r2SCAN meta-GGA predicts that KLiSO4 [P31c] has an effective mass of electrons of 0.62 mₑ.